Computed values

| crystal | space group | system | functional | remark | result | observed |
|---|---|---|---|---|---|---|
| post-perovskite gallia | - | - | HSE06@PBE | - | calculated bandgap 3.03 eV | Ga2O3 (β): band gap = 4.6 eV (bulk sample, REELS) |
| tetragonal MnCu₁₄Ge | P4/mmm | - | r2SCAN | - | B_0 151 GPa | - |
| rhombohedral MnFe₃ | R-3m | -1.2% [0001] uniaxial strain | MEAM (force field) | - | strain energy 1.565 meV atom⁻¹; longitudinal stress in uniaxial tension (+) or compression (−) -3.569 GPa | - |
| C12H16ZnN2S8 | C2/m | - | rVV10 | - | conduction-band effective mass 2.16 m_0 | - |
| monoclinic Te₂SeSO₈ | Cm | -0.8% [100] uniaxial strain | HSE06 | - | a-axis length 13.04 angstrom; b 6.640 angstrom; lattice parameter c 4.519 angstrom; mass density 4.412 g cm⁻³; ⟨d_NN⟩ 1.703 angstrom; minimum distance from O to its nearest neighbors 1.505 angstrom | - |
| rhombohedral calcium tin oxide (CaSnO₃) | R-3 | under biaxial strain of -4.5% in the (0001) plane | PBEsol | doubtful: two programs disagree under PBEsol | strain energy 52.62 meV atom⁻¹ | - |
| InAl2P3 | C2/m | at 1 GPa | r2SCAN | doubtful | conduction-band effective mass 0.24 m_0 | - |
| trigonal Sn₃As₂Se₆ | P-31m | at the lattice parameters of Sn₃Sb₂Se₆ | r2SCAN | - | density of electronic states g(E) within roughly 0.4 eV on either side of the Fermi level 0.152 states/eV per atom | - |